NbTe4 [No. 124], +1.5% (100) biaxial strain, out-of-plane dimension fixed by DFT-PBEsol → energy relative to the unstrained cell 3.217 meV/atom, mean in-plane stress, positive in tension 1.304 GPa
Ag3AsS4 [No. 31], strained +6.75% in shear between [100] and [010] by DFT-HSE06 → calculated smallest direct gap 1.685 eV, hole mass (harmonic mean over directions) 0.986 m_e, energy relative to the unstrained cell 4.335 meV/atom, shear stress 0.895 GPa
YCoGa5 [No. 123], +2.25% (001) biaxial strain, out-of-plane dimension fixed by DFT-PBEsol → density of states within about 0.2 eV of the Fermi level 0.295 states/eV per atom, energy relative to the unstrained cell 10.75 meV/atom, mean in-plane stress, positive in tension 4.665 GPa
C18H15NO2 [No. 4], P = 1.5 GPa by optB88-vdW → calculated band gap 3.01 eV